Q: What does harmonic transition-state theory on r2SCAN+rVV10//rev-vdW-DF2 give for the reaction AlH(CH3)2* → Al(CH3)2* + H* on Al-terminated γ-TiAl(110) precovered with 8.8 Cl per nm² (1.37 nm² cell) (remark: the same calculation in rev-vdW-DF2 missed its lab check on clean surfaces' barriers; the layer has a lower arrangement that the search missed; the surface itself rearranges; counts from the reactant's rearranged layer; the top may be too high, as its layer is in a higher form than the reactant's; the search may have missed a lower arrangement of the layer; may include a further rebuilding of the surface; the layer is metastable; any barrier to entering the layer is left out; the slab's lower magnetic state isn't used)?
A: The log10 of the reaction probability per collision from the gas (300 °C, if the layer doesn't block it) is 0.0.